Simulation summary

crystal, method, remark, adsorption energy from the free atom (negative if bound) [eV]
individual Pb atom on the (100) surface of Fe, r²SCAN+rVV10, this method missed its lab check on metal adatoms, -3.951